[PdI(H2O)3]⁺ in aqueous solution, square planar, singlet / ωB97M-V/SMD//B3LYP-D4 with no outer waters / intrinsic atomic orbital (IAO) charge of the Pd atom 0.86 e / IAO atomic charge of the iodine ligand -0.44 e / mean IAO fragment charge per aquo ligand 0.19 e / most positive IAO partial charge among the hydrogen atoms 0.454 e